Within r²SCAN+rVV10, monoclinic Pb2CdO2IBr in Cm, monoclinic is found to have an electron m* at 6° relative to the a axis of 0.31 m_e, an electron effective mass along the b axis of 0.38 m_e and an electron effective mass at 6° from the normal to the ab plane of 2.2 m_e.
rhombohedral TaHTe2 in R3m, rhombohedral was studied in r²SCAN+rVV10, where its electron mass m* in the basal (ab) plane equals 0.48 m_e and its electron effective mass me* along the c direction equals 0.46 m_e.
Within r²SCAN+rVV10, monoclinic RaAgBr3 in C2/m, monoclinic is found to have an electron mass 19° off the [10−1] direction of 0.29 m_e, an electron effective mass along the b axis of 0.34 m_e and an electron mass 32° off the [101] direction of 0.35 m_e.
monoclinic ThAs8O18 in C2/c, monoclinic was studied in r2SCAN, where its electron effective mass along the b axis equals 3.8 m_e, its electron mass 14° off the [10−1] direction equals 13 m_e and its electron mass 12° off the [101] direction equals 17 m_e.
MgCdGeCl6 in P42nm was studied in r²SCAN+rVV10, where its electron mass m* in the basal (ab) plane equals 0.69 m_e and its electron effective mass me* along the c direction equals 25 m_e.
RbTl2WF6 in C2/m was studied in r²SCAN+U, where its electron effective mass m* parallel to the reciprocal axis a* equals 0.36 m_e, its electron effective mass along the b axis equals 0.73 m_e and its electron effective mass me* along the c direction equals 0.81 m_e.
Ba4Nb2WO12 in R3m was studied in r2SCAN, where its electron mass m* in the basal (ab) plane equals 1.0 m_e and its electron effective mass me* along the c direction equals 4.3 m_e.
Within r²SCAN+rVV10, C15H13N5O in P-1 is found to have a conduction-band effective mass along a of 4.3 m_e.
monoclinic Li4Fe3TeO12 in P2, monoclinic was studied in r²SCAN+U, where its electron effective mass at 19° from the normal to the ab plane equals 3.8 m_e and its electron m* at 19° relative to the a axis equals 24 m_e.
Within r2SCAN, hexagonal CsHg(NO3)Cl2 in P6_3/mmc, hexagonal is found to have an electron mass m* in the basal (ab) plane of 1.3 m_e and an electron effective mass me* along the c direction of 1.0 m_e.
C10H14N4O2 in Cc was studied in r²SCAN+rVV10, where its electron m* at 12° relative to the a axis equals 1.8 m_e and its electron effective mass at 12° from the normal to the ab plane equals 3.0 m_e.
Within r2SCAN, tetragonal ordered PbHf0.5Ti0.5O3 in I4mm, tetragonal is found to have an electron mass m* in the basal (ab) plane of 0.73 m_e and an electron effective mass me* along the c direction of 36 m_e.
Within r²SCAN+rVV10, monoclinic Ba2SrNpS6 in P2_1/c, monoclinic is found to have an electron effective mass along the b axis of 1.7 m_e and an effective electron mass at 21° to the a* axis of 5.5 m_e.
Within r²SCAN+U, monoclinic WO2 is found to have an electron effective mass along the b axis of 0.69 m_e, an electron effective mass at 12° from the normal to the ab plane of 2.6 m_e and an electron m* at 12° relative to the a axis of 11 m_e.
C2H11N2O4P in P21/c was studied in r²SCAN+rVV10, where its electron effective mass me* along the c direction equals 0.90 m_e, its electron effective mass along the b axis equals 1.2 m_e and its electron effective mass m* parallel to the reciprocal axis a* equals 3.9 m_e.
orthorhombic Bi2InNbO7 in Imma, orthorhombic was studied in r2SCAN, where its electron effective mass me* along the c direction equals 0.43 m_e, its electron effective mass along the b axis equals 0.90 m_e and its conduction-band effective mass along a equals 0.95 m_e.
Within r2SCAN, triclinic RuW2Se4 in P-1, triclinic is found to have an electron effective mass at 12° from the c axis of 0.74 m_e, an electron m* at 13° relative to the a axis of 0.89 m_e and an electron effective mass m* along a direction tilted 15° from the reciprocal axis b* of 3.9 m_e.
GeSe in Pmmn was studied in r2SCAN, where its electron effective mass along the b axis equals 0.096 m_e, its conduction-band effective mass along a equals 0.33 m_e and its electron effective mass me* along the c direction equals 0.44 m_e.
Within r²SCAN+rVV10, MgInCl3 in Pnma is found to have an electron effective mass along the b axis of 0.21 m_e, a conduction-band effective mass along a of 0.60 m_e and an electron effective mass me* along the c direction of 29 m_e.
C4H12GaNO in P21/c was studied in r²SCAN+rVV10, where its electron effective mass along the b axis equals 0.58 m_e, its electron effective mass at 17° from the normal to the ab plane equals 0.71 m_e and its electron m* at 17° relative to the a axis equals 1.3 m_e.
orthorhombic ordered CaSn0.5Ge0.5N2 in Pmn2_1, orthorhombic was studied in r2SCAN, where its conduction-band effective mass along a equals 0.15 m_e, its electron effective mass me* along the c direction equals 0.29 m_e and its electron effective mass along the b axis equals 0.32 m_e.
triclinic C10H8MnN6O4S2 in P-1, triclinic was studied in r²SCAN+rVV10, where its electron mass 17° off the [1−1−1] direction equals 1.9 m_e, its electron effective mass at 22° from the b axis equals 2.7 m_e and its electron mass 15° off the [101] direction equals 7.3 m_e.
monoclinic Al2TiCl8 in C2/c, monoclinic was studied in r²SCAN+U+rVV10, where its electron effective mass along the b axis equals 19 m_e and its conduction-band effective mass along a equals 45 m_e.
monoclinic ZnMnTi(PO4)3 in Cc, monoclinic was studied in r²SCAN+U, where its effective electron mass at 3° to the a* axis equals 0.94 m_e, its electron effective mass along the b axis equals 7.1 m_e and its electron effective mass at 3° from the c axis equals 9.3 m_e.
triclinic RbSbS2 in P-1, triclinic was studied in r²SCAN+rVV10, where its electron effective mass at 3° from the b axis equals 0.31 m_e, its effective electron mass at 3° to the a* axis equals 5.1 m_e and its electron effective mass at 9° from the c axis equals 6.3 m_e.
Within r²SCAN+rVV10, monoclinic Y2Se3 in C2/c, monoclinic is found to have an electron mass 3° off the [101] direction of 0.36 m_e, an electron effective mass along the b axis of 0.39 m_e and an electron mass 2° off the [10−1] direction of 0.61 m_e.
monoclinic LiClO4·H2O in C2/c, monoclinic was studied in r2SCAN, where its electron effective mass along the b axis equals 0.62 m_e, its electron effective mass at 6° from the normal to the ab plane equals 0.65 m_e and its electron m* at 6° relative to the a axis equals 0.76 m_e.
Within r²SCAN+rVV10, orthorhombic K2PdBr2Cl2 in Pmm2, orthorhombic is found to have an electron effective mass along the b axis of 0.61 m_e, an electron effective mass me* along the c direction of 0.64 m_e and a conduction-band effective mass along a of 6.7 m_e.
C26H32N2NiO2S4 in P-1 was studied in r²SCAN+rVV10, where its electron m* at 3° relative to the a axis equals 4.3 m_e.
triclinic C12H16N2OS in P-1, triclinic was studied in r²SCAN+rVV10, where its electron effective mass at 4° from the b axis equals 1.8 m_e, its electron mass 22° off the [101] direction equals 11 m_e and its electron mass 7° off the [10−1] direction equals 38 m_e.
Within r²SCAN+rVV10, triclinic C32H34Cl4O6W2 in P-1, triclinic is found to have a conduction-band effective mass along a of 8.2 m_e.
monoclinic EuCm3(PO4)4 in Cm, monoclinic was studied in r2SCAN, where its electron effective mass along the b axis equals 38 m_e.